Simulation summary

We ran DD-RSH-CAM on F on S's site in 2H-MoS2 [P63/mmc] and found that its d_min(F–Mo), q = 0 is 2.13 Å, its Δr(F) from the lattice site, q = 0 is 0.36 Å, its d_min(F–Mo), q = -1 is 2.12 Å and its Δr(F) from the lattice site, q = -1 is 0.49 Å.